First-principles data

According to r²SCAN+rVV10, a free-standing (011) film of 8 cation layers cut from polar orthorhombic (Pca21) Hf0.5Zr0.5O2 (polar axis c, Hf and Zr in alternate planes, with 1 × (OH⁻ added on the positive face and H⁺ added on the negative face) per 37 Å² cell) (remark: not checked against measurements) has a surface stress f along the 5.25 Å cell axis (f > 0 for tension) of -0.12 N/m, a surface stress component perpendicular to the 5.25 Å axis (positive in tension) of 3.66 N/m and a shear surface stress abs(f_12) (axis 1 along the 5.25 Å lattice vector) of 0.04 N/m.